| formula | symmetry | system | functional | result |
|---|---|---|---|---|
| WS2 | - | sheet, two layers, turned 180°, S over W | optB88-vdW | calculated E_g (direct) 1.791 eV |
| InGaSSe | - | sheet, two layers, parallel, S over a hollow | HSE06@PBE | calculated electronic band gap 1.93 eV |
| Ni6MoNb | P21/m, monoclinic | SL with (m, n) = (2, 2) | DFT (PBE) | density of states within about 0.4 eV of the Fermi energy 0.783 states/eV per atom |
| Si3Sn | P3m1, trigonal | - | r2SCAN meta-GGA | V/N 23.5 A^3/atom |